Calculated properties

Within PBE, MgAg3 (Imm2) is found to have an average nearest-neighbor distance around Ag (CN = 12) of 2.952 Å.